DFT results

Formula	Symmetry	Case	Functional	Remark	Si-O bond length (most elongated or least shortened bond) under a compressive strain of 24% [Å]
O2Si	P3_121	α-quartz structure, in compression along [0001], other stresses relaxed	r²SCAN	past the first instability in r2SCAN	1.610